DFT results

crystal & system & functional & closest-contact distance between adsorbate H and surface S atoms not bonded to each other [Å] & largest Δr(B–H) upon adsorption [Å] \\
\hline
B2H6(ads) on freestanding ML-MoS2 & adsorbed as the whole molecule, 0.72 per square nanometre & r²SCAN+rVV10 & 2.95 & 0.003 \\